DFT results

| compound | case | functional | distance between the Zn and I atoms that become bonded in the reaction [Å] | MBO(Zn–I) for the bond formed during the reaction |
|---|---|---|---|---|
| product complex of the vapor-phase ligand redistribution MoI4 + Zn(C2H5)2 → Mo(C2H5)I3 + Zn(C2H5)I | triplet | ωB97X-D3(BJ) | 2.62 | 0.54 |